r2SCAN predicts that Mg2ScNbO6 (C2/m) has an avg. NN distance at the Mg site (5 neighbors) of 2.120 Å.